First-principles data

clean Ru(0001) surface, reaction RuO4 → RuO3* + O* at a full inhibitor layer of butylphosphonic acid (bound by BuPO3H2 → PC4H10O3* + ½ H2; 5.7 per nm²), less one molecule per cell,, supercell area of 1.57 nm² by rev-vdW-DF2//r2SCAN+rVV10 (remark: not checked against measurements; other bonds change too; the reference layer relaxed to a lower form; the top may be a constrained point on the way into the layer) => transition-state energy relative to the separated reactants -0.97 eV, TS energy on the inhibited surface relative to that on the uninhibited surface, each at its best site 3.57 eV
germanium, pair made of fluorine in an interstitial position and a germanium vacancy, at the measured lattice, charge -2, spin 1/2, about C1 symmetry, nucleus: Ge with 4 Ge at 2.45 to 2.49 Å, 7.57 Å from the atom with the most spin by HSE06 (remark: probably depends on the cell's size; sensitive to the k-mesh; the isotropic part lacks core polarization) => principal HFCC A(⁷³Ge), smallest in magnitude -8.20 MHz, ⁷³Ge principal hyperfine coupling constant of intermediate magnitude -8.52 MHz, principal component of A(⁷³Ge) with the largest absolute value -13.8 MHz